Computed values

β-Si3N4(0001) with 6.0 F and 6.0 NH per nm², recoil ejection of NH from the surface, kick 50° from the outward normal at a random open azimuth to the group NH as a whole, which has 2 N-Si bonds to the surface and whose N lies 1.32 Å below the highest atom, 1.50 nm² cell at 0 K, one trajectory after a recoil of 11.63 eV; r²SCAN molecular dynamics; atomic-sphere magnetic moment of the NH group at t = 7.16 fs: 0.00 μ_B; atomic-sphere magnetic moment of the NH group at t = 19.71 fs: 1.05 μ_B; atomic-sphere magnetic moment of the NH group at t = 43.71 fs: 1.23 μ_B; atomic-sphere magnetic moment of the NH group at t = 64.84 fs: 1.25 μ_B; atomic-sphere magnetic moment of the NH group at t = 80.56 fs: 1.26 μ_B; atomic-sphere magnetic moment of the NH group at t = 94.06 fs: 1.26 μ_B